DFT results

1. bare W(110) vs. a-SiO2 (4.1 OH/nm²), initial uptake of tricarbonyl(trimethylenemethane)ruthenium after the inhibitor butanal (100 Pa; a full layer wherever it stays), precursor pressure at the surface 10 Pa: transition-state theory on optB88-vdW//r²SCAN+rVV10 (no better than guessing on published processes) (remark: r2SCAN+rVV10 missed its lab check on sticking probabilities; first steps on ideal surfaces, not a film's selectivity; one patch of a glass that a learned potential made; the reference surface relaxed to a lower form; the slab has a lower form; this approach missed its lab check on selectivity; uptake on W(110) is rough) log10 uptake rate on W(110) minus log10 uptake rate on SiO2 at 150 °C -12.6